RPBE on rescaled r2SCAN geometries run on Os in P63/mmc, free-standing 0.87 nm diameter [10-10] nanowire, 20 atoms per repeat (remark: functionals differ widely on its moments) finished: density of states at the Fermi level = 1.66 states/(eV atom)
LAK on r2SCAN geometries run on amorphous oxide with a metal composition of In:Ga:Zn = 2:3:1, O atom (bonded to 1 In, 1 Ga and 1 Zn; to 1 In, 2 Ga and 1 Zn without the defect; 1.95 Å from the defect) at an O vacancy (charge +2; the missing O was bonded to 2 Ga and 1 Zn; nearest metals Zn at 1.6 Å, Ga at 2.4 Å, Ga at 2.7 Å, Zn at 3.5 Å and Ga at 3.5 Å) (remark: such values missed their lab check; a learned potential made the glass) finished: ¹⁷O NMR quadrupolar coupling parameter C_Q = 4.14 MHz
DFT (LDA) run on polar orthorhombic (Pca21) HfO2 with Ba on 6.25% of the cation sites and compensating vacancies on 3.12% of the O sites, (001) film at 0% biaxial strain, one quasi-random Hf30Ba2O62 cell (remark: not checked against measurements) finished: a-axis length = 5.226 angstrom, unit-cell parameter b = 4.973 angstrom, lattice constant c = 5.054 angstrom
ωB97M-V//r2SCAN+rVV10 run on HfO2(-111) (monoclinic, fluorinated surface, 18.3 F/nm²), ligand transfer F* + BCl3 → Cl* + BFCl2, which hands Cl to a top Hf atom (originally bonded to 5 F and 3 O), surface unit cell of 1.31 nm² (remark: r2SCAN+rVV10 missed its lab check on barriers; a lower path may exist; a surface atom is also pulled from its site; the starting site has a lower form; the surface is metastable, as it has a lower form) finished: activation energy from the adsorbed state = 1.00 eV, transition-state energy relative to the separated reactants = 0.51 eV, activation energy of the reverse reaction, measured from the adsorbed products = 0.66 eV
r2SCAN+rVV10 run on α-quartz SiO2(0001), geminal silanol coverage 9.7 nm⁻², after Cl replacement of 0.7 nm⁻² OH, surface unit cell of 1.44 nm² finished: broken back-bond count per simulation cell = 0.0
ωB97X-D3(BJ) run on vapor-phase abstraction reaction between CuI and CH3 that yields a free Cu atom and CH3I finished: length of the first reactant's copper–iodine bond undergoing reaction = 2.37 angstrom, MBO of the reacting Cu–I bond in reactant 1 = 1.04, Cu partial charge in the first reactant (Hirshfeld scheme) = 0.36 e
ωB97X-D3(BJ) run on gaseous CBr2⁺, doublet, cation of: dibromomethylene finished: ω_harm (mode 1 of 3, numbered by increasing wavenumber) = 217 1/cm, ω_harm (mode 2 of 3, numbered by increasing wavenumber) = 577 1/cm, ω_harm (mode 3 of 3, numbered by increasing wavenumber) = 1098 1/cm
r2SCAN + Boltzmann transport with a constant mean free path run on SnNb3S6 in P6322, r2SCAN structure (remark: this method missed its lab check; so anisotropic that a polycrystal's value can lie far from the mean) finished: weak-field ordinary Hall coefficient at 295 K with the magnetic field along the a axis = 8.30 ×10⁻¹⁰ m³/C, ordinary Hall coefficient R_0 in the low-field limit (T = 295 K, H ∥ c, negative for electrons) = 15.5 ×10⁻¹⁰ m³/C, low-field ordinary Hall constant at 295 K, averaged over field directions (positive if hole-like) = 10.7 ×10⁻¹⁰ m³/C